α-cristobalite SiO2(101) with 4.9 single silanols per nm², Fe atom (in C5H5FeO3; bonded to 3 C, and to 2 O of the surface) of the adsorbed product of the step O-Fe(C5H5)* + O3 → O-Fe(C5H5O3)* (earlier: FeCp2 binds at O-H and loses Cp as CpH), coverage 0.61 per nm² by r2SCAN+rVV10 (remark: the product may have lower forms) → shortest bond length Fe-C 1.95 Å, longest bond length Fe-C 2.04 Å, shortest bond length Fe-O (to the surface) 1.88 Å, longest bond length Fe-O (to the surface) 2.18 Å, height above the adsorbate-free surface's top heavy atom 0.8 Å